Relaxed structures from a DFT study of CH3CH(CH3)OH adsorbed on Rh(111) precovered with 9.9 F per nm²

They can include metastable forms and reference structures, such as a clean host or a free molecule. Learned potentials proposed many of the starting structures, and made any amorphous part.

A slab (C3F10H8ORh64), relaxed in rev-vdW-DF2 with the first 32 atoms held:
86
Lattice="10.7803 0 0 -5.3901 9.336 0 0 0 25" pbc="T T F"
Rh 0 1.556 6
Rh 2.695 1.556 6
Rh 5.39 1.556 6
Rh 8.085 1.556 6
Rh -1.347 3.89 6
Rh 1.347 3.89 6
Rh 4.043 3.89 6
Rh 6.738 3.89 6
Rh -2.695 6.224 6
Rh 0 6.224 6
Rh 2.695 6.224 6
Rh 5.39 6.224 6
Rh -4.043 8.558 6
Rh -1.348 8.558 6
Rh 1.348 8.558 6
Rh 4.043 8.558 6
Rh 1.347 0.778 8.2
Rh 4.043 0.778 8.2
Rh 6.738 0.778 8.2
Rh 9.433 0.778 8.2
Rh 0 3.112 8.2
Rh 2.695 3.112 8.2
Rh 5.39 3.112 8.2
Rh 8.085 3.112 8.2
Rh -1.347 5.446 8.2
Rh 1.347 5.446 8.2
Rh 4.043 5.446 8.2
Rh 6.738 5.446 8.2
Rh -2.695 7.78 8.2
Rh 0 7.78 8.2
Rh 2.695 7.78 8.2
Rh 5.39 7.78 8.2
Rh 1.347 2.329 10.333
Rh 4.042 2.33 10.339
Rh 9.411 2.326 10.347
Rh 5.389 4.673 10.348
Rh 4.04 7.015 10.336
Rh 0.01 0.017 10.395
Rh 2.676 0.002 10.42
Rh 6.716 2.332 10.415
Rh -2.691 4.672 10.421
Rh 0.019 4.663 10.38
Rh 2.704 4.66 10.375
Rh -1.36 7.011 10.436
Rh 1.359 6.991 10.404
Rh 6.726 7.003 10.394
Rh -0.003 9.326 10.426
Rh 2.694 9.328 10.414
Rh 5.406 1.528 12.543
Rh 8.079 1.549 12.525
Rh -0.026 1.583 12.516
Rh 2.656 1.586 12.513
Rh -1.33 3.869 12.515
Rh 1.367 3.904 12.508
Rh 4.046 3.896 12.47
Rh 0.028 6.188 12.536
Rh 2.719 6.234 12.527
Rh 5.353 6.239 12.505
Rh -1.307 8.556 12.548
Rh 4.042 8.585 12.53
Rh 6.773 3.899 12.552
Rh -2.668 6.172 12.57
Rh 1.383 8.541 12.612
Rh -4.102 8.626 12.588
F -0.374 2.924 14.139
F 2.391 2.885 14.146
F 5.318 3.202 14.079
F -2.73 7.791 14.088
F 4.447 0.552 14.19
F 7.401 5.083 14.222
F 3.992 5.98 14.175
F 5.26 8.574 14.229
F 8.007 1.729 14.437
F 0.022 6.076 14.522
O 1.44 8.131 14.67
H 0.878 7.296 14.79
H 6.564 0.638 15.594
C 1.373 8.947 15.92
H 3.526 9.203 15.916
H -0.729 8.481 16.228
C 2.732 8.846 16.584
C 0.228 8.416 16.762
H 2.948 7.807 16.875
H 0.406 7.372 17.065
H 8.127 0.139 17.486
H 0.153 9.025 17.674

A slab (C3F10H8ORh64), relaxed in rev-vdW-DF2 with the first 32 atoms held:
86
Lattice="10.7803 0 0 -5.3901 9.336 0 0 0 25" pbc="T T F"
Rh 0 1.556 6
Rh 2.695 1.556 6
Rh 5.39 1.556 6
Rh 8.085 1.556 6
Rh -1.347 3.89 6
Rh 1.347 3.89 6
Rh 4.043 3.89 6
Rh 6.738 3.89 6
Rh -2.695 6.224 6
Rh 0 6.224 6
Rh 2.695 6.224 6
Rh 5.39 6.224 6
Rh -4.043 8.558 6
Rh -1.348 8.558 6
Rh 1.348 8.558 6
Rh 4.043 8.558 6
Rh 1.347 0.778 8.2
Rh 4.043 0.778 8.2
Rh 6.738 0.778 8.2
Rh 9.433 0.778 8.2
Rh 0 3.112 8.2
Rh 2.695 3.112 8.2
Rh 5.39 3.112 8.2
Rh 8.085 3.112 8.2
Rh -1.347 5.446 8.2
Rh 1.347 5.446 8.2
Rh 4.043 5.446 8.2
Rh 6.738 5.446 8.2
Rh -2.695 7.78 8.2
Rh 0 7.78 8.2
Rh 2.695 7.78 8.2
Rh 5.39 7.78 8.2
Rh 4.037 2.334 10.343
Rh 0.001 0.005 10.393
Rh 2.686 0.013 10.381
Rh 5.401 0.012 10.38
Rh 8.087 0.015 10.397
Rh 1.345 2.332 10.417
Rh 6.724 2.345 10.418
Rh 9.427 2.319 10.402
Rh 0.009 4.648 10.377
Rh 8.079 4.65 10.374
Rh 2.703 4.661 10.372
Rh 5.38 4.665 10.361
Rh -1.343 6.997 10.422
Rh 1.366 7.007 10.383
Rh 4.035 7.007 10.373
Rh 6.723 7.003 10.381
Rh 2.659 1.526 12.537
Rh 5.396 1.523 12.53
Rh 8.073 1.558 12.547
Rh -1.345 3.9 12.527
Rh 1.303 3.889 12.532
Rh 4.039 3.894 12.495
Rh 6.783 3.922 12.548
Rh -2.676 6.231 12.522
Rh -0.01 6.236 12.519
Rh 2.718 6.272 12.54
Rh 5.364 6.269 12.512
Rh -4.025 8.54 12.525
Rh -1.344 8.511 12.523
Rh 1.349 8.555 12.537
Rh 4.045 8.588 12.549
Rh -0.015 1.536 12.603
F 4.076 0.537 14.111
F 2.512 3.013 14.112
F 5.35 3.152 14.065
F 1.08 5.5 14.126
F 7.16 5.395 14.156
F 4.09 6.007 14.188
F 7.819 1.751 14.447
F -3.796 8.36 14.437
F -1.253 3.935 14.505
F 1.266 8.432 14.454
H 4.606 8.473 14.479
O -0.106 1.738 14.666
H -0.664 2.577 14.815
C 4.242 8.961 15.434
H 3.189 9.25 15.356
C -0.228 0.777 15.781
H 0.795 0.412 15.931
H 4.354 8.137 16.155
H 9.052 1.954 16.817
C -0.716 1.56 16.989
H -0.032 2.391 17.213
H 10.038 0.893 17.862

A slab (C3F10H8ORh64), relaxed in rev-vdW-DF2 with the first 32 atoms held:
86
Lattice="10.7803 0 0 -5.3901 9.336 0 0 0 25" pbc="T T F"
Rh 0 1.556 6
Rh 2.695 1.556 6
Rh 5.39 1.556 6
Rh 8.085 1.556 6
Rh -1.347 3.89 6
Rh 1.347 3.89 6
Rh 4.043 3.89 6
Rh 6.738 3.89 6
Rh -2.695 6.224 6
Rh 0 6.224 6
Rh 2.695 6.224 6
Rh 5.39 6.224 6
Rh -4.043 8.558 6
Rh -1.348 8.558 6
Rh 1.348 8.558 6
Rh 4.043 8.558 6
Rh 1.347 0.778 8.2
Rh 4.043 0.778 8.2
Rh 6.738 0.778 8.2
Rh 9.433 0.778 8.2
Rh 0 3.112 8.2
Rh 2.695 3.112 8.2
Rh 5.39 3.112 8.2
Rh 8.085 3.112 8.2
Rh -1.347 5.446 8.2
Rh 1.347 5.446 8.2
Rh 4.043 5.446 8.2
Rh 6.738 5.446 8.2
Rh -2.695 7.78 8.2
Rh 0 7.78 8.2
Rh 2.695 7.78 8.2
Rh 5.39 7.78 8.2
Rh 4.044 2.329 10.338
Rh 9.419 2.336 10.334
Rh 0.009 0.021 10.382
Rh 2.695 0.008 10.393
Rh 8.075 0.019 10.376
Rh 1.335 2.323 10.354
Rh 6.733 2.315 10.414
Rh -0.006 4.667 10.421
Rh 2.695 4.658 10.4
Rh 5.397 4.663 10.388
Rh 8.079 4.666 10.417
Rh -4.043 7.012 10.415
Rh -1.35 7.015 10.425
Rh 1.352 6.996 10.41
Rh 4.044 7.037 10.36
Rh 0.004 9.322 10.359
Rh 0.016 1.548 12.516
Rh 5.38 1.515 12.525
Rh 8.06 1.525 12.547
Rh 2.675 1.558 12.494
Rh -1.358 3.923 12.518
Rh 1.366 3.923 12.52
Rh 4.065 3.907 12.509
Rh 2.718 6.253 12.536
Rh 5.358 6.281 12.539
Rh 1.353 8.549 12.52
Rh -1.336 8.565 12.542
Rh 4.051 8.561 12.497
Rh 6.696 3.94 12.556
Rh 0.025 6.229 12.606
Rh -2.709 6.251 12.56
Rh -4.029 8.57 12.553
F 9.357 0.525 14.119
F 2.655 2.972 14.104
F -0.016 3.075 14.079
F 8.06 3.111 14.086
F 4.385 0.525 14.168
F 5.372 3.709 14.185
F 3.961 6.249 14.216
F 1.484 8.676 14.435
F -2.692 6.147 14.54
F -4.048 8.765 14.458
O -0.209 5.995 14.647
H -1.202 6.064 14.846
H 1.56 6.702 15.439
C 0.634 6.27 15.841
H 1.435 4.248 15.871
H -0.292 8.209 16.13
C 0.905 4.947 16.53
C -0.097 7.288 16.694
H -0.032 4.477 16.864
H -1.048 6.876 17.067
H 1.537 5.132 17.412
H 0.527 7.543 17.563

A slab (C3F10H8ORh64), relaxed in rev-vdW-DF2 with the first 32 atoms held:
86
Lattice="10.7803 0 0 -5.3901 9.336 0 0 0 25" pbc="T T F"
Rh 0 1.556 6
Rh 2.695 1.556 6
Rh 5.39 1.556 6
Rh 8.085 1.556 6
Rh -1.347 3.89 6
Rh 1.347 3.89 6
Rh 4.043 3.89 6
Rh 6.738 3.89 6
Rh -2.695 6.224 6
Rh 0 6.224 6
Rh 2.695 6.224 6
Rh 5.39 6.224 6
Rh -4.043 8.558 6
Rh -1.348 8.558 6
Rh 1.348 8.558 6
Rh 4.043 8.558 6
Rh 1.347 0.778 8.2
Rh 4.043 0.778 8.2
Rh 6.738 0.778 8.2
Rh 9.433 0.778 8.2
Rh 0 3.112 8.2
Rh 2.695 3.112 8.2
Rh 5.39 3.112 8.2
Rh 8.085 3.112 8.2
Rh -1.347 5.446 8.2
Rh 1.347 5.446 8.2
Rh 4.043 5.446 8.2
Rh 6.738 5.446 8.2
Rh -2.695 7.78 8.2
Rh 0 7.78 8.2
Rh 2.695 7.78 8.2
Rh 5.39 7.78 8.2
Rh 1.348 2.332 10.345
Rh 9.426 2.335 10.342
Rh -0.005 0.014 10.396
Rh 5.387 0.011 10.356
Rh 4.037 2.333 10.383
Rh 6.738 2.332 10.385
Rh -2.688 4.681 10.368
Rh 0 4.654 10.426
Rh 2.677 4.675 10.388
Rh 5.389 4.681 10.431
Rh -4.042 7.028 10.377
Rh -1.338 6.998 10.386
Rh 1.33 6.992 10.395
Rh 4.03 7.022 10.383
Rh -2.689 9.324 10.402
Rh 2.684 9.324 10.399
Rh 2.717 1.525 12.517
Rh 8.066 1.522 12.525
Rh 0 1.574 12.482
Rh 5.39 1.606 12.528
Rh -1.387 3.911 12.527
Rh 4.064 3.913 12.537
Rh 6.726 3.914 12.533
Rh -2.712 6.238 12.518
Rh 2.696 6.233 12.53
Rh 5.389 6.223 12.519
Rh -1.306 8.566 12.528
Rh 1.303 8.567 12.529
Rh 1.374 3.906 12.554
Rh 0.001 6.178 12.619
Rh -3.981 8.57 12.57
Rh 3.98 8.57 12.567
F 0.066 2.829 14.124
F 5.409 7.616 14.094
F 2.042 0.482 14.213
F 8.764 0.478 14.211
F 2.86 3.526 14.167
F 7.978 3.552 14.159
F 0.009 8.525 14.189
F 5.395 1.865 14.43
F 2.834 6.41 14.442
F -2.787 6.378 14.494
O -0.359 5.803 14.665
H -1.344 6.016 14.773
H 1.147 6.867 15.634
H 1.618 4.436 15.858
C 0.34 6.187 15.932
H -1.059 7.805 16.336
C 0.903 4.917 16.535
H 0.098 4.207 16.774
C -0.666 6.9 16.818
H -1.503 6.237 17.085
H 1.437 5.173 17.463
H -0.161 7.202 17.746
